DFT results

r²SCAN gives NbRh3B in Pm-3m a formation energy from the elements of -0.30 eV/atom.

r²SCAN gives Cr4Si2N7 in P-3m1 a magnetic moment per atom of 0.00 Bohr magnetons per atom.

r²SCAN+U predicts that NaMnVF6 in P4_2nm has a ρ_calc of 3.50 g cm⁻³ and an E_hull (compound itself excluded from the hull) of 0 meV per atom.

r²SCAN+rVV10 predicts that PbThF6 in P-6 has a volume of 16.5 Å³ per atom.

r²SCAN+rVV10 predicts that Tl2CuAuTe2 in Pmn2_1 has a compression modulus of 51 GPa.

r²SCAN+U predicts that Na2LiNi3O8 in Pm has a volume of 10.7 Å³ per atom.

GGA-PBE predicts that Fe2SeI4 in C2 has a magnetic moment per atom of 0.00 Bohr magnetons per atom.

r²SCAN+rVV10 gives AgHgMnCl5 in Cc a volume of 23.8 Å³ per atom.

r²SCAN gives Sr4HgSn2 in R-3m a formation energy from the elements of -0.74 eV/atom.

r²SCAN gives Sr4NiCo2O9 in C2/m a ρ_calc of 5.47 g cm⁻³, an E_hull (compound itself excluded from the hull) of 68 meV per atom, a cohesive energy of 5.06 eV/atom and an electronic density of states at the Fermi level N(EF) of 0.16 per eV per atom.

r²SCANh predicts that MnVF6 in R-3 has a largest atom-resolved magnetic moment of 4.20 Bohr magnetons, a saturation magnetic polarisation Js of 0.00 T and a ferromagnetic stabilization energy relative to the lowest competing magnetic order of -2 meV per magnetic atom.

r²SCAN+U predicts that BaCaTi2O5 in P4/mmm (remark: the magnetic order is undecided) has a magnetic moment per atom of 0.00 Bohr magnetons per atom.

r²SCAN predicts that CaPt4B4 in P4_2/n has a ρ_calc of 11.72 g cm⁻³, a cohesive energy of 5.95 eV/atom and an electronic density of states at the Fermi level N(EF) of 0.268 per eV per atom.

r²SCAN predicts that MgTi3C2 in P6_3/mmc has a compression modulus of 127 GPa.

r²SCAN gives malayaite (CaSnSiO5) a computed bandgap of 4.26 eV.

r²SCANh predicts that NaLiGeF6 in P321 has a volume of 11.7 Å³ per atom.